First-principles data

| crystal | space group | system | method | remark | surface energy [J/m^2] |
|---|---|---|---|---|---|
| tetragonal LuMgAu2Sn2 | No. 115 | (201) surface plane | r2SCAN meta-GGA | - | 1.17 |
| cubic FeN | No. 216 | (110) surface plane | r2SCAN meta-GGA | - | 1.72 |
| rhombohedral Al6TeO12 | No. 148 | (11-23) surface plane | r2SCAN meta-GGA | - | 1.68 |
| antiperovskite Ti3TlN | - | (110) surface plane | DFT-LDA | - | 2.34 |
| Sc4Zr5 | R-3m | (11-23) surface | r2SCAN meta-GGA | - | 1.55 |
| tetragonal Ti7MnFe16Si8 | No. 107 | (101) surface plane | r2SCAN meta-GGA | - | 2.56 |
| monoclinic Zn2HfTiN4 | No. 7 | (032) surface plane | r2SCAN meta-GGA | may be polar | 1.89 |
| monoclinic Rb6PdGe4Cl24 | No. 12 | (201) surface plane | r2SCAN+rVV10 | - | 0.15 |
| orthorhombic Lu2Sc4SiS5 | No. 63 | (110) surface plane | r2SCAN meta-GGA | - | 1.17 |
| monoclinic Nb5TcNi2B6 | No. 8 | (20-1) surface plane, no spin | r2SCAN meta-GGA | - | 3.19 |
| monoclinic Cd4SbP3 | No. 7 | (111) surface plane | r2SCAN meta-GGA | - | 0.50 |
| orthorhombic FeSbO3 | No. 36 | (201) surface plane | r2SCAN+U | may be polar | 0.74 |
| cubic NaBi2TaO6 | No. 205 | (201) surface plane | r2SCAN meta-GGA | - | 0.84 |
| cubic La6Mg23Si | No. 225 | (311) surface plane | r2SCAN meta-GGA | - | 0.92 |
| SnO | P31c | (10-10) surface | r2SCAN+rVV10 | - | 0.40 |
| monoclinic Cs2ZrTe3 | No. 14 | (010) surface plane | r2SCAN meta-GGA | - | 0.20 |
| wurtzite MgTe | P63mc | (10-10) surface | r2SCAN+rVV10 | - | 0.43 |
| tetragonal Ta2NbB2 | No. 127 | (201) surface plane | r2SCAN meta-GGA | - | 3.10 |
| Si5As2 | C2/m | (001) surface | r2SCAN meta-GGA | - | 0.75 |
| Mg6GaGe2 | P-62m | (11-21) surface | r2SCAN meta-GGA | - | 0.79 |
| cubic In3Br4 | No. 221 | (211) surface plane | r2SCAN+rVV10 | perhaps lowered by a distortion | 0.07 |
| triclinic Cs3Fe2AuAl2H12 | No. 2 | (1-30) surface plane, no spin | r2SCAN+rVV10 | - | 0.25 |
| triclinic Tb4FeCr3O12 | No. 2 | (1-12) surface plane | r2SCAN+rVV10 | - | 1.85 |
| rhombohedral Y3Zn2Al2Si4As | No. 160 | (0001) surface plane | r2SCAN meta-GGA | - | 0.97 |
| NiHf3Se6 | P63cm | (11-20) surface, no spin | r2SCAN+rVV10 | - | 0.81 |
| CsFeAl2F9 | C2/c | (131) surface | r2SCAN meta-GGA | may be polar | 0.75 |
| defect chalcopyrite ZnGa2Te4 | - | (110) surface plane | r2SCAN+rVV10 | may be polar | 0.56 |
| monoclinic Sc12C5S7 | No. 12 | (13-3) surface plane | r2SCAN meta-GGA | - | 0.92 |
| Ba2Sr2AsPH2 | P21 | (111) surface | r2SCAN+rVV10 | - | 0.62 |
| orthorhombic Er4Pt3Ga | No. 25 | (111) surface plane | r2SCAN meta-GGA | - | 1.18 |
| Pb4Sn2TaAsO13 | Pmn21 | (110) surface | r2SCAN meta-GGA | - | 0.76 |
| orthorhombic Ir2InP | No. 59 | (102) surface plane | r2SCAN meta-GGA | - | 1.42 |